DFT results

crystal & space group & method & result \\
\hline
In2SiS3 & P-1 & DFT-HSE06 & calculated direct gap E_g^dir 2.08 eV; calculated band gap in the presence of spin-orbit coupling 1.78 eV \\
ThSc2Co & Pnma, No. 62 & r2SCAN+rVV10 & bulk modulus K 72 GPa \\